Computed values

Task: estimate the r2SCAN meta-GGA result for an O atom (bonded to 2 Ga and 1 Zn; 3.77 Å from the defect) at an O vacancy (charge 0; the missing O was bonded to 1 Ga and 2 Zn; nearest metals Ga at 1.5 Å, Zn at 1.8 Å, Zn at 2.1 Å, Ga at 2.8 Å and Ga at 3.3 Å) in a-Ga-Zn-O (cation ratio Ga:Zn = 1:1) (remark: not checked against measurements; a learned potential made the glass; with the core hole its sign may differ).
Answer: initial-state ΔBE(O 1s) vs. the O mean in the defect-free film -0.31 eV and change in the atom's initial-state O 1s binding energy on introducing the defect -0.02 eV

Task: estimate the DFT-LDA result for polar o-HfO$_{2}$ with 12.5% of the cations replaced by Y, placed by filling adjacent cation planes normal to its b axis in turn, and 3.12% of the O sites vacant for compensation (zero stress, Hf$_{28}$Y$_{4}$O$_{62}$ supercell, lowest-energy unconstrained polarization switching path found for 32 formula units) (remark: not checked against measurements).
Answer: ferroelectric switching barrier 45.0 meV per formula unit

Q: What does r2SCAN with semicore states give for an O atom (bonded to 1 In and 2 Ga at 1.82 to 2.25 Å) in a-In–Ga–Zn–O with cation ratio In:Ga:Zn = 3:1:1 (sample 7, generated by quenching, no defect introduced) (remark: such values missed their lab check; a learned potential made the glass)?
A: The ¹⁷O quadrupolar coupling constant C_Q is 3.96 MHz.

Task: estimate the r2SCAN meta-GGA result for Cl substituting for Si at the Σ3 (112)[1-10] symmetric tilt grain boundary in fluorite CoSi2 (substituting for Si 1.0 Å from the boundary plane, one solute atom per 1.04 nm²) (remark: not checked against measurements).
Answer: ΔE$_{seg}$ from a substitutional site in bulk CoSi$_{2}$ (negative = attractive) -0.49 eV

Task: estimate the optB88-vdW//rev-vdW-DF2 result for AlH(CH$_{3}$)$_{2}$* on Al/Sc-terminated Al$_{3}$Sc(111) precovered with 8.6 Cl*/nm² (in-plane cell area 1.16 nm²) (remark: the same calculation in rev-vdW-DF2 missed its lab check on clean surfaces; an adsorbed state may be short-lived; it binds differently on the clean surface).
Answer: adsorption energy penalty vs. the clean surface (positive = weaker binding) 0.22 eV

Q: What does HSE06 hybrid DFT give for a Sr-for-In substitution in InAl$_{7}$N$_{8}$ (Cm, no. 8) (chemically ordered alloy) (remark: this charge state isn't settled)?
A: The nearest-neighbour Sr–N distance, charge state +2 is 2.27 Å and the Δr(Sr) from the lattice site, q = +2 is 0.18 Å.

Task: estimate the r2SCAN+rVV10 result for SiMe3Cl adsorbed on GaN(0001), with H on three in four of the top Ga atoms (intact molecule, surface coverage 0.95 nm^-2) (remark: not checked against measurements; the slab has an unscreened polarization field; at best metastable, as a reacted form is lower in r2SCAN+rVV10; a bond of the surface opens).
Answer: binding energy to the surface (negative if bound) -1.04 eV

Q: What does HSE06 hybrid DFT give for Be on C's site next to a vacancy of C in C (Fd-3m) (charge -3, spin 1/2, about Cs symmetry, nucleus: C with 4 C at 1.49 to 1.55 Å, 1.49 Å from the atom with the most spin, mean of 2 alike)?
A: The smallest-magnitude principal component of the carbon-13 HFC tensor is -10.1 MHz, the principal ¹³C hyperfine coupling constant of intermediate magnitude is -12.2 MHz, the ¹³C hyperfine tensor eigenvalue with the largest absolute value is -12.6 MHz and the core polarisation term of the ¹³C isotropic HFCC is 1.56 MHz.

Task: estimate the r2SCAN meta-GGA result for a Zn atom (bonded to 3 O and 1 H; to 4 O without the defect; 1.99 Å from the defect) at an O vacancy holding two H (charge 0; as two H on metals; the missing O was bonded to 1 Ga and 3 Zn; nearest metals Ga at 1.7 Å, Zn at 2.2 Å, Zn at 2.4 Å, Zn at 2.5 Å and Zn at 3.3 Å) in amorphous Ga-Zn oxide (Ga:Zn = 1:2) (remark: not checked against measurements; a learned potential made the glass; includes a lasting rearrangement of the glass; with the core hole its sign may differ).
Answer: initial-state ΔBE(Zn 1s) vs. the Zn mean in the defect-free film 0.13 eV and change in the atom's initial-state Zn 1s binding energy on introducing the defect 0.70 eV

Q: What does r2SCAN on HSE06 geometries give for a N-for-O substitution adjacent to a N-for-O substitution in hexagonal germanium dioxide (charge +1, spin 1/2, about C1 symmetry, nucleus: Ge with 3 O at 1.72 to 1.75 Å and 1 N at 1.96 Å, 3.04 Å from the atom with the most spin) (remark: the isotropic part lacks core polarization)?
A: The isotropic ⁷³Ge hyperfine constant is 3.02 MHz and the ⁷³Ge anisotropic hf coupling A$_{aniso}$ (A∥ = A$_{iso}$ + 2A_aniso) is -0.70 MHz.

Q: What does r2SCAN meta-GGA give for an O atom (bonded to 1 In and 2 Ga; 3.14 Å from the defect) at interstitial H (charge +1; as a hydroxyl; nearest metals Ga at 2.2 Å, Ga at 2.4 Å, Ga at 2.5 Å, In at 2.9 Å and Ga at 3.3 Å) in a-In-Ga-O (cation ratio In:Ga = 1:2) (remark: such values missed their lab check; a learned potential made the glass)?
A: The ¹⁷O quadrupolar coupling constant C_Q is 4.59 MHz and the asymmetry η$_{Q}$ of the quadrupole coupling tensor is 0.32.

Q: What does rev-vdW-DF2 give for H$_{2}$ adsorbed on the Cl-precovered Si-terminated C54-TiSi$_{2}$(111) surface (10.3 Cl/nm²) (in-plane cell area 1.36 nm²) (remark: the surface itself rearranges; the layer rearranges into a lower form than its reference; an adsorbed state may be short-lived; the layer has a lower arrangement that the search missed; may include a further rebuilding of the surface)?
A: The intra-adsorbate H–H bond length is 0.75 Å.

Task: estimate the HISS result for a Ti-for-Si substitution adjacent to a N vacancy in β-silicon nitride (P6$_{3}$/m, no. 176) (3-fold Si-coordinated N site, mean distance 1.73 Å, total magnetic moment 1 μB for q = 0 and 0 μB for q = -1) (remark: a lower electronic state was found; such values missed their lab check).
Answer: E$_{em}$^vert (e⁻ capture, initial q = 0) 2.14 eV, E$_{opt}$ (vertical), electron photoionization to the conduction band from charge -1 4.25 eV, E$_{em}$ for hole capture at q = -1 (vertical, if radiative) 2.38 eV and vertical optical ionization energy, hole to the valence band, initial charge state 0 4.48 eV

Q: What does r2SCAN meta-GGA give for an O atom (bonded to 2 In and 2 Zn; 3.77 Å from the defect) at interstitial H (charge +1; as a hydroxyl; nearest metals Zn at 2.3 Å, Zn at 2.5 Å, Zn at 2.5 Å, Zn at 2.6 Å and Ga at 2.8 Å) in amorphous In-Ga-Zn oxide (In:Ga:Zn = 2:1:3) (remark: not checked against measurements; a learned potential made the glass; without the cell's charged background, about 0.2 eV higher per unit of positive charge; with the core hole its sign may differ)?
A: The initial-state ΔBE(O 1s) vs. the O mean in the defect-free film is -0.05 eV and the change in the atom's initial-state O 1s binding energy on introducing the defect is 0.11 eV.

Q: What does RPBE on r2SCAN geometries give for Ti substituted at the Hf position in non-crystalline Hf$_{41}$Si$_{11}$N$_{48}$ (averaged over sites) (remark: not checked against measurements; a learned potential made the glass)?
A: The substitution energy with bulk Ti and bulk Hf as reference states is 0.38 eV.

Q: What does r2SCAN molecular dynamics give for one impact of a neutral 25 eV Cl atom on monolayer MoS$_{2}$ (normal incidence, aim line 1.44 Å off one topmost S and 1.89 Å off a second topmost S, 0 K, frame of greatest force on the projectile) (remark: one trajectory, not a mean)?
A: The force experienced by the projectile is 21.7 eV/Å, the d(projectile–nearest S) is 1.60 Å and the vertical distance of the projectile below the host's top atom (negative above it) is -0.63 Å.

Task: estimate the HSE06 on r2SCAN geometries result for a Ga atom (bonded to 4 O; 3.79 Å from the defect) at an O vacancy with one H 4.0 Å away (charge -1; as H on metal; the missing O was bonded to 1 In, 1 Ga and 1 Zn; the metals nearest to the vacant site are Ga at 1.4 Å, In at 1.7 Å, Zn at 2.2 Å, Zn at 3.3 Å and In at 3.5 Å) in am-InGaZnO$_{4}$ (remark: such values missed their lab check; a learned potential made the glass; metals trap two of the electrons, and in HSE06 such forms are almost never as stable as charge +1).
Answer: ⁷¹Ga quadrupolar coupling constant C_Q -9.7 MHz

Task: estimate the HISS result for O on N's site next to interstitial H in wurtzite AlN (P63mc) (net spin 1 μB at charge +1 and 0 μB at charge 0) (remark: one charge is never the lowest (negative U); such values missed their lab check).
Answer: lattice relaxation energy in charge state +1, starting from the relaxed structure of charge state 0 1.40 eV, Huang-Rhys parameter for charge state +1, from the relaxed geometry of charge state 0 20, effective harmonic phonon energy of the q = +1 potential energy curve in the +1/0 configuration coordinate diagram 65 meV, lattice relaxation energy in charge state 0, starting from the relaxed structure of charge state +1 1.78 eV, Huang-Rhys parameter for charge state 0, from the relaxed geometry of charge state +1 23 and effective harmonic phonon energy of the q = 0 potential energy curve in the +1/0 configuration coordinate diagram 75 meV

Q: What does HISS give for a-In-Y-O (In:Y = 5:1) containing an H_i defect (remark: a learned potential made the glass; not checked against measurements)?
A: The standard deviation over sites of the (+1/-1) transition level (only hydride configurations counted for charge -1) is 0.30 eV.

Task: estimate the DFT (PBEsol) result for Co in place of Ti at the coincidence-lattice heterointerface of C54 TiSi$_{2}$(001) and Ta-terminated WC-type TaN(0001) (area per solute 1.38 nm², commensurate at 7:19 surface cells, twist angle of 4.2°, in-plane strains of -1.2% and -1.8% in TaN, lattice axes labelled a < b < c) (remark: the same calculation in r2SCAN missed its lab check; an idealized interface, with no sites tried inside the TaN; may depend strongly on the coverage; the fracture surfaces are metastable; the conductor would break within itself first).
Answer: Rice-Wang strengthening energy per solute atom (positive = strengthening, negative = embrittling), solute remaining on the TiSi$_{2}$ surface -0.63 eV

Q: What does r2SCAN+rVV10 give for atomic N adsorbed on Si(111), with one OH on each top Si atom (coverage of 0.87 nm⁻²) (remark: not checked against measurements; a self-trapped state could be lower; the gap nearly closes, so it's sensitive to the cell and method; an idealized termination; a bond of the surface opens)?
A: The binding energy to the surface (negative if bound) is -4.54 eV and the ΔE$_{ads}$ relative to ½ N$_{2}$(g) is 0.25 eV.

Task: estimate the r2SCAN-D4/SMD//B3LYP-D4 with no outer waters result for the aqueous conversion of [Ce(H3SiO4)2(H2O)6]⁺ (square antiprismatic, doublet, ligand bound by 2 O, protonated at O ×6) to [Ce(H3SiO4)2(H2O)4]⁺ (octahedral, doublet, ligand bound by 2 O, protonated at O ×6) (balanced by liquid water; ligand, in any protonation state: silicate) (remark: not checked against measurements; Ce's f orbital was held fixed, which can move it by several kJ/mol).
Answer: standard Gibbs free energy change at 25 °C 13.7 kJ/mol

Q: What does r2SCAN meta-GGA give for the interstitial-substitutional H-P pair (P on the Mo site) in Mo (molybdenum) (Im$\bar{3}$m, no. 229) (2.91 Å pair in a 108-site cell, 2 host atoms common to both first shells, H–Mo coordination number 4)?
A: The P off-site displacement is 0.09 Å.

Q: What does RPBE on r2SCAN geometries give for Pd impurity in TaC (tantalum carbide) (Fm$\bar{3}$m, no. 225) (chemical potentials bounded by the elemental phases or spontaneous vacancy formation, competing compounds not considered) (remark: not checked against measurements)?
A: The Q$_{int}$ (equilibrium, Ta-rich, from the most stable site) is 7.04 eV and the Q$_{int}$ (equilibrium, C-rich, from the most stable site) is 7.30 eV.

Task: estimate the r2SCAN meta-GGA result for a Sn-for-Si substitution adjacent to a K interstitial in alpha-quartz silica (defect charge of +1).
Answer: Bader atomic charge at a single O site (distance to defect centre: 3.5 Å) -1.39 e, ⟨q$_{Bader}$⟩ over 2 Si atoms at 3.7 Å from the defect centre 3.23 e, Bader atomic charge at a single O site (distance to defect centre: 3.7 Å) -1.62 e, Bader atomic charge at a single O site (distance to defect centre: 4.1 Å) -1.62 e and ⟨q$_{Bader}$⟩ over 2 Si atoms at 4.2 Å from the defect centre 3.23 e

Task: estimate the rev-vdW-DF2 result for the Nb_Si defect in the topmost plane of the Si-terminated (10$\bar{1}$2) surface of TaSi$_{2}$.
Answer: Δz of Nb from the topmost clean-surface atoms (positive outward) 0.31 Å, off-centre displacement of the niobium atom 0.79 Å, Nb–Si NN distance 2.52 Å, Nb–Ta NN distance 2.64 Å, Nb Bader charge 0.37 e and max. host atom displacement 0.20 Å

Q: What does r2SCAN ΔSCF on r2SCAN+rVV10 geometries give for a C atom (in C5HF6O2; bonded to 3 F and C; C-F 1.32 to 1.35 Å, C-C 1.55 Å) of reacted hexafluoroacetylacetone (enol) (split into C5HF6O2 (on In) and H (on O)) on hydroxylated bixbyite In$_{2}$O$_{3}$(111) surface with 3.4 bridging OH groups per nm² (surface coverage 0.56 nm⁻²) (remark: not checked against measurements; other products may be lower; less sure, as electrons probably drifted into a level that the hole pulls down)?
A: The C 1s XPS chemical shift vs. gas-phase Hhfac (reference C bound to 3 F and C, heavy-neighbor distances 1.34, 1.34, 1.34 and 1.52 Å) is -2.36 eV and the final-state (screening) part of the C 1s shift (relative to C bonded to 3 F and C in gaseous Hhfac, 1.34, 1.34, 1.34 and 1.52 Å from its heavy neighbours) is -1.23 eV.

Q: What does DD-r2SCAN + one-dimensional multiphonon theory with HSE06 coupling give for a N-for-O substitution in Cu$_{2}$O (cuprous oxide) (Pn$\bar{3}$m, no. 224) (spin-polarized, total moment 2 μB at charge state +1 and 1 μB at charge state 0) (remark: the carrier changes its orbital on the way; from an extrapolated curve; such values missed their lab check badly, and real capture can be far faster)?
A: The σ$_{p}$ (direct multiphonon, 300 K, q = 0) is 3.5e-15 cm².

Task: estimate the B3LYP-D4/C-PCM result for the second transition state in the aqueous oxidation of the Si-Si bond of Si(OH)-Si at a corner of a ten-atom cage cut from silicon and capped with H, as on a (111) face (a cluster model of silicon) by peracetic acid with HF (3 further explicit waters, etchant at 1 mol/L, its parts already together, multistep oxidation; at this point: Si-O forms, Si-Si breaks and O-O breaks).
Answer: Si–Si_LG distance (LG: leaving group) 2.434 Å and unsigned wavenumber of the imaginary mode 413 cm^-1

Task: estimate the dielectric-dependent range-separated hybrid r2SCAN result for substitutional Ca on the W site in freestanding 2H-WSe$_{2}$ monolayer (remark: such values missed their lab check).
Answer: charge-state transition level (1+/0) referenced to the VBM 0.31 eV, charge-state transition level (1+/0) under the CBM 2.27 eV, absolute (+1/0) transition level (vacuum level = 0) -5.46 eV, charge-state transition level (0/1−) referenced to the VBM 1.15 eV, charge-state transition level (0/1−) under the CBM 1.43 eV and absolute (0/-1) transition level (vacuum level = 0) -4.62 eV

Q: What does r2SCAN on HSE06 geometries give for a Be-for-Ga substitution adjacent to a Sn-for-Ga substitution in β-gallium oxide (C2/m, no. 12) (charge +1, spin 1/2, on the Ga site with 4 O at a mean 1.84 Å and the Ga site with 6 O at a mean 2.00 Å, about Cs symmetry, nucleus: Sn with 6 O at 2.02 to 2.09 Å, part of the defect, 3.58 Å from the atom with the most spin)?
A: The local spin population from Voronoi analysis is 0.000 electrons.

Q: What does rev-vdW-DF2 give for outward migration of nitrogen at the Al/Rh-terminated (110) surface of RhAl (adsorbate density 5.3 N nm⁻² (4/cell), subsurface-to-surface path of the weakest-bound atom between its lowest-energy sites, initial depth up to 2.15 Å, remaining adsorbates on the surface) (remark: not checked against measurements; the highest saddle may be that of a move along the surface; not the effective barrier, as the route passes a lower minimum that would trap the atom)?
A: The transition-state energy relative to the initial state, excluding zero-point energy is 0.55 eV.